Computed values

[r2SCAN with semicore states] reduced-density amorphous InGaZnO4 (ρ = 5.24 g cm⁻³), O atom (bonded to 2 Ga and 1 Zn at 1.82 to 1.98 Å), quenched structure 3, no defects (remark: such values missed their lab check; a learned potential made the glass): ¹⁷O quadrupole coupling constant (C_Q) = 4.71 MHz
[transition-state theory on optB88-vdW//r2SCAN+rVV10] methyl-terminated amorphous SiO2 with residual OH (2.8 Si-CH3 and 1.4 OH per nm²), a model of SiOCH, reaction O-H* + MoOCl4 → O-MoOCl3* + HCl, surface cell area 1.45 nm², p = 10 Pa (remark: r2SCAN+rVV10 missed its lab check on sticking probabilities; one patch of a glass that a learned potential made; the slab may have a lower form): Arrhenius activation energy for reaction from the adsorbed state (250 °C) = 0.55 eV, log10 of the first-order rate constant for reaction of the adsorbed species, in s⁻¹, at 250 °C = 7.3, log10(k_rev/s⁻¹) at 250 °C = 8.8, log10 of the reactive sticking coefficient at 250 °C = -2.8
[DD-PBE0 on HSE06 geometries] beta-Si3N4, Si-site Ge, charge -1, spin 1/2, about Cs symmetry, nucleus: Si with 4 N at 1.71 to 1.74 Å, 5.88 Å from the atom with the most spin, mean of 2 alike (remark: this charge is never the stable one): integrated spin magnetization in the atom's Voronoi volume = 0.005 electrons
[PBEsol] layered hexagonal (held flat) GaN with Ca on 4.17% of the cation sites and Zr on 4.17% of the cation sites, stress-free, one quasi-random Ga44Ca2Zr2N48 cell (remark: not checked against measurements): a-axis lattice constant = 3.358 angstrom, c = 4.695 angstrom
[r2SCAN + T-matrix and Boltzmann transport] zinc blende AlP, Al-site Ta, charge q = 0, 2S = 2, n_def = 1×10²⁰ cm⁻³ (remark: this method missed its lab check; leaves out scattering by the defect's spin or reorientation): defect contribution to the mean phonon scattering rate at 1 THz = 1.7 ns⁻¹, defect contribution to the mean phonon scattering rate at 1.5 THz = 18 ns⁻¹, defect contribution to the mean phonon scattering rate at 2 THz = 300 ns⁻¹, defect contribution to the mean phonon scattering rate at 3 THz = 110 ns⁻¹, defect contribution to the mean phonon scattering rate at 4 THz = 91 ns⁻¹, defect contribution to the mean phonon scattering rate at 6 THz = 79 ns⁻¹
[TASK on r2SCAN geometries] Si3Ge (P-4m2) with Te on 12.5% of the Ge sites (1.5×10²¹ cm⁻³), ordered alloy, periodic array of neutral dopants, at the undoped r2SCAN lattice, no spin-orbit coupling (remark: not checked against measurements): cell volume times rms matrix element of the dopant potential between conduction states separated by 1.14 Å⁻¹ and lying 0.20 eV from the band edge = 190 eV Å³
[HSE06] substitutional Cl at the O site in a-InGaZnO with In:Ga:Zn = 1:4:1, O site, pre-defect bonds to Ga of 1.83/1.92/2.15 Å, E_F = E_C, vs. ½Cl2 and ½O2 (remark: a learned potential made the glass; not checked against measurements; one site in one model; in a larger cell the conduction band may take its electrons; includes a lasting rearrangement of the glass): E^f (q = -1) = 3.49 eV
[HSE06 ΔSCF on r2SCAN geometries] a-InGaZnO (In:Ga:Zn = 5:1:6), In atom (neighbours O at 2.06, 2.15, 2.18 and 2.32 Å; H at 1.81 Å; nearest metal Zn at 3.10 Å; 1.81 Å from the defect) at an O vacancy holding one H (charge -1; as H on metal; the missing O was bonded to 3 In; nearest metals In at 1.9 Å, In at 2.2 Å, In at 2.4 Å, In at 2.5 Å and Ga at 3.6 Å) (remark: not checked against measurements; a learned potential made the glass; it may ionize in a larger cell; metals trap two of the electrons, and in HSE06 such forms are almost never as stable as charge +1; includes a lasting rearrangement of the glass; without the cell's charged background, about 0.2 eV higher per unit of positive charge): In 3d core-level shift (CLS) from the mean In binding energy in the pristine film = 0.23 eV
[r2SCAN] cubic dysprosium oxide Dy2O3 (Ia-3), Ta interstitial defect (remark: the spin is unsure; a lower state may be missing): number of unpaired electrons in the +5 charge state = 0.0, number of unpaired electrons in the +4 charge state = 1, number of unpaired electrons in the +3 charge state = 2, number of unpaired electrons in the +2 charge state = 3, number of unpaired electrons in the +1 charge state = 2, number of unpaired electrons in the 0 charge state = 1
[optB88-vdW//rev-vdW-DF2] MoOBr2(ads) on hex. MoSi2(10-11) (Si-term.) (remark: the same calculation in rev-vdW-DF2 missed its lab check on binding energies): free energy of adsorption with harmonic vibrational contributions at 200 °C and 10 Pa = -2.92 eV, free energy of adsorption with harmonic vibrational contributions at 300 °C and 10 Pa = -2.62 eV, free energy of adsorption with harmonic vibrational contributions at 400 °C and 10 Pa = -2.31 eV
[TASK on r2SCAN geometries] ZnO (P63mc) with Se on 6.25% of the O sites (2.6×10²¹ cm⁻³), periodic array of neutral dopants, at the undoped r2SCAN lattice, no spin-orbit coupling (remark: not checked against measurements): change in CBM energy due to doping, with the host atom cores as reference = 0.148 eV, Bloch character retained by the conduction band edge = 91 %, fraction of the conduction band edge state on selenium = 2.4 %
[rev-vdW-DF2] CH3NH2 adsorbed on the Si-terminated NbSi2(10-12) surface (remark: the surface itself rearranges): closest N(ads)–Nb(surf) contact = 2.38 angstrom, carbon–hydrogen bond length in the adsorbate = 1.10 angstrom, carbon–nitrogen bond length in the adsorbate = 1.49 angstrom, r_max(N–H), adsorbate-internal bonds = 1.03 angstrom
[rev-vdW-DF2] Ta(HF)(NH)F adsorbed on N-terminated ε-TaN(10-11): closest Ta(ads)–N(surf) contact = 1.97 angstrom, shortest Ta(adsorbate)–Ta(surface) bond length = 2.78 angstrom, closest N(ads)–Ta(surf) contact = 2.19 angstrom, r_max(Ta–F), adsorbate-internal bonds = 2.43 angstrom, fluorine–hydrogen bond length in the adsorbate = 1.03 angstrom, tantalum–nitrogen bond length in the adsorbate = 2.03 angstrom
[r2SCAN with semicore states] amorphous In-Ga mixed oxide with a molar In-to-Ga ratio of 3:1, O atom (bonded to 3 In and 1 Ga at 1.86 to 2.53 Å), quenched structure 4, no defects (remark: such values missed their lab check; a learned potential made the glass): ¹⁷O quadrupole coupling constant (C_Q) = 1.83 MHz
[r2SCAN + Boltzmann transport with a constant relaxation time] LuOs3B2 (P6/mmm), r2SCAN structure (remark: this method missed its lab check on Hall coefficients for a constant mean free path; the mean Hall coefficient's sign depends on the scattering that is assumed): low-field Hall coefficient R_0 for H ∥ a at T = 295 K = 1.75 ×10⁻¹⁰ m³/C, low-field ordinary R_H (295 K, H ∥ c) = 2.41 ×10⁻¹⁰ m³/C, directional mean of the ordinary Hall coefficient for ω_cτ ≪ 1 at 295 K (R_H < 0 for electrons) = 1.97 ×10⁻¹⁰ m³/C
[RPBE//rev-vdW-DF2] splitting of adsorbed CH into adsorbed carbon and adsorbed H on Al-terminated Al3Ti(110): activation barrier relative to the adsorbed reactant = 1.30 eV
[LDA] ZrO2 with the monoclinic P21/c structure, Sc acceptors on 6.25% of the cation sublattice, O-site vacancies (1.56%) providing charge compensation, +3% biaxial strain relative to the polar phase's (111) plane, lowest-energy orientation for this phase, one Zr30Sc2O63 SQS cell (remark: not checked against measurements): shortest axis of the pseudocubic unit cell = 4.951 angstrom, intermediate axis length of the pseudocubic unit cell = 5.099 angstrom, longest cell edge in the pseudocubic setting = 5.316 angstrom
[ωB97M(2)//PBE0-D3(BJ)] gas-phase reaction BMe3(OH2) → BMe3 + H2O (remark: this method missed its lab check): bond-breaking enthalpy at 298 K = 8.3 kJ/mol
[r2SCAN + transition-state theory with r2SCAN vibrations] rhodium adatom on the Si termination of MnP-type RhSi(011), unreconstructed, termination with the lowest surface energy (remark: this method missed its lab check on pure metals' adatoms; may include the magnetism of the slab's underside; uses lower magnetic states in which it wasn't relaxed): log10 of the surface-defect hopping diffusivity in cm²/s at 300 °C, transverse to [100] = -12.2, log10(δD_s / cm³ s⁻¹) at 100 °C across [100], stoichiometric crystal = -43.9, log10(δD_s / cm³ s⁻¹) at 300 °C across [100], stoichiometric crystal = -31.9, log10(δD_s / cm³ s⁻¹) at 400 °C across [100], stoichiometric crystal = -28.6
[r2SCAN-D4//ωB97X-D3(BJ)] the gas-phase ion-pair formation e⁻ + MoCl4(PMe3) → MoCl4⁻ + PMe3⁺ + e⁻ (remark: not checked against measurements): thermochemical threshold at 0 K = 6.40 eV
[harmonic transition-state theory on rev-vdW-DF2] loss of one H atom from adsorbed SiH3CH3 to the surface, forming SiH2CH3* and H*, on Si-terminated TaSi2(10-12) (remark: this method missed its lab check on barriers; a reactant or product has no intact minimum): log10 of the site-normalized backward rate constant in s⁻¹ at unit coverages, 300 °C = 7.6
[HSE06-D3(BJ)//r2SCAN+rVV10] Si(110) surface with all other surface sites capped by H, reaction SiHCl3(g) → SiCl3* + H* (dissociative adsorption) at two top atoms that surface each other across a trough (bare Si and bare Si), surface supercell of 1.25 nm² (remark: r2SCAN+rVV10 missed its lab check on barriers): transition-state energy relative to the adsorbed state = 0.26 eV, E_TS − E(separated reactants) = -0.25 eV, barrier for the reverse reaction = 2.29 eV, overall energy barrier (largest rise from any state to a later one) = 0.26 eV
[r2SCAN] amorphous Ga-Zn mixed oxide with a molar Ga-to-Zn ratio of 1:1, O atom (bonded to 2 Ga and 1 Zn; 2.96 Å from the defect) (the higher in shift of 2 such) at an O vacancy holding one H (charge +1; as H on metal; the missing O was bonded to 1 Ga and 3 Zn; nearest metals Zn at 1.7 Å, Zn at 1.8 Å, Zn at 2.6 Å, Ga at 3.2 Å and Ga at 3.2 Å) (remark: not checked against measurements; a learned potential made the glass; includes a lasting rearrangement of the glass; without the cell's charged background, about 0.2 eV higher per unit of positive charge; with the core hole its sign may differ): initial-state contribution to the O 1s binding energy shift from the average over O atoms in the defect-free film = 0.34 eV, initial-state contribution to the O 1s binding energy shift, referenced to the same atom with no defect present = 0.19 eV
[PBEsol + Boltzmann transport] clean, flat bcc Mo(211) surface, slab cell with in-plane area A = 146 Å^2 (remark: the same calculation in r2SCAN missed its lab check): surface diffuseness 1 − p (0 = fully specular) = 0.427, excess resistivity × film thickness per surface, thick-film limit, mean over current directions = 4.75 μΩ cm nm, dρ/d(1/t) per surface in the thick-film limit, J ∥ [1-1-1] = 3.83 μΩ cm nm, dρ/d(1/t) per surface in the thick-film limit, J ∥ [01-1] = 5.68 μΩ cm nm, complement of the specularity parameter, 1 - p, before structural relaxation (0 for specular scattering) = 0.454, dρ/d(1/t) per surface in the thick-film limit for specularity parameter p = 0 = 11.14 μΩ cm nm